{"formula": "β-Si3N4(0001) termination carrying 6.0 NH2 + 6.0 NH per nm²", "case": "N atom (in C6H19HfN4; bonded to 2 H and N; accepting an H bond from N) of the adsorbed product of the step N-Hf(NEtMe)3* + N2H4 → N-Hf(NEtMe)2(NHNH2)* + HNEtMe (earlier: Hf(NEtMe)4 binds at N-H and loses NEtMe as HNEtMe), adsorbed at a surface density of 0.67 × 10¹⁴ per cm²", "xc": "r2SCAN on r2SCAN+rVV10 geometries", "remark": "the product may have lower forms", "ground-state Bader charge of N [e]": -0.81, "q_Bader(N) with the core hole (hole charge included) [e]": -0.92, "Bader electron gain ΔN of the adsorbate in response to core ionization (overestimates the transferred charge)": 0.16}